Crystal, Symmetry, Case, Functional, Seebeck coefficient at 300 K (doping 1e+18 per cm³) [μV/K], Seebeck coefficient at 300 K (doping 1e+19 per cm³) [μV/K], Seebeck coefficient at 300 K (doping 1e+20 per cm³) [μV/K], Seebeck coefficient at 300 K (doping 1e+21 per cm³) [μV/K]
GaS₆Y₃, "Cmc2₁, orthorhombic", p-type transport, r2SCAN + spin-orbit coupling, 562, 365, 182, 80